ordered Ga0.125Al0.875N in #8, Pt interstitial, an ordered alloy by HSE06 => distance from the Pt atom to its nearest neighbour, N (charge +4) 2.07 Å, distance from the Pt atom to its nearest neighbour, N (charge +3) 2.13 Å, distance from the Pt atom to its nearest neighbour, N (charge +2) 1.89 Å, distance from the Pt atom to its nearest neighbour, N (charge +1) 1.94 Å, distance from the Pt atom to its nearest neighbour, N (charge 0) 1.97 Å, distance from the Pt atom to its nearest neighbour, N (charge -1) 2.00 Å